Calculated properties

| Compound | Space group | Method | Hole polaron effective mass [m_0] |
|---|---|---|---|
| Mg2OSe | Pmmn | r2SCAN | 2.2 |
| Mg2Cd3Se5 | I-4m2 | r²SCAN+rVV10 and r²SCAN | 1.1 |
| LaYGa2O6 | Pmc2_1 | r2SCAN | 10 |
| Pb9TiO11 | P4 | r²SCAN+rVV10 and r²SCAN | 3.5 |
| Rb2CuVS4 | Fddd | r²SCAN+rVV10 and r²SCAN | 7.3 |
| Zn4P6N12S | I-43m | r2SCAN | 6.4 |
| GeO | P2_12_12_1 | r2SCAN | 1.3 |
| Al2GeTe | I-42d | r²SCAN+rVV10 and r²SCAN | 0.39 |
| CuMg2AlSe4 | I-42m | r2SCAN | 2.9 |
| InSb3S6 | P21/m | r²SCAN+rVV10 and r²SCAN | 1.5 |
| HfTiS4 | P2/m | r²SCAN+rVV10 and r²SCAN | 1.1 |
| ilmenite LiNbO3 | - | r2SCAN | 6.8 |
| Sr2Zr3O8 | C2/m | r2SCAN | 12 |
| MgCdTe2 | P-4m2 | r²SCAN+rVV10 and r²SCAN | 0.85 |
| HgBeSe2 | Pna2_1 | r2SCAN | 0.93 |
| Cu2InAlTe4 | I-4 | r²SCAN+rVV10 and r²SCAN | 0.51 |
| Na4SnO3 | Cc | r2SCAN | 7.7 |
| La2SeS2 | Immm | r²SCAN+rVV10 and r²SCAN | 1.5 |
| Ga4SnS7 | Pc | r2SCAN | 4.4 |
| AgScSnS4 | Imma | r2SCAN | 0.89 |
| TeO3 | C2/m | r²SCAN+rVV10 and r²SCAN | 10 |
| BaAl2Se2S2 | Cccm | r²SCAN+rVV10 and r²SCAN | 2.1 |
| Nb4Co5As5 | I-4 | r2SCAN | 4.5 |
| BaCeO3 | Imma | r2SCAN | 3.8 |
| MgCdTeSe | Cc | r²SCAN+rVV10 and r²SCAN | 0.70 |
| MgBe2Te3 | Cc | r²SCAN+rVV10 and r²SCAN | 0.60 |
| Li3(TeO3)(OH) | P2_1/m | r²SCAN+rVV10 and r²SCAN | 11 |
| AgInAl4Te8 | C2 | r²SCAN+rVV10 and r²SCAN | 0.71 |
| Zn2TeSe | I-42d | r²SCAN+rVV10 and r²SCAN | 0.57 |
| Cu2CdSiSe2S2 | Fmm2 | r2SCAN | 0.89 |
| SrCaZnSb2 | Cmc21 | r²SCAN+rVV10 and r²SCAN | 0.35 |
| Er2SiO4S | Cmce | r2SCAN | 2.3 |